First-principles data

When monoclinic BeHgTe3Zn (space group Cc) is calculated with DFT-HSE06, the ⟨d_NN⟩ (Hg site, 4-fold coordination) is 2.821 Å. We ran DFT-PBEsol on monoclinic HgSeTeZn (space group Cc) and found that its ⟨d_NN⟩ (Hg site, 4-fold coordination) is 2.734 Å. We ran DFT-r2SCAN on monoclinic Hg3MgSSeTe2 (space group Pm) and found that its ⟨d_NN⟩ (Hg site, 4-fold coordination) is 2.737 Å.